Simulation summary

When interstitial Fe in diamond-cubic Ge (space group Fd-3m) is calculated with r2SCAN meta-GGA, the nearest-neighbour Fe–Ge distance, charge state +1 is 2.49 Å and the nearest-neighbour Fe–Ge distance, charge state 0 is 2.42 Å.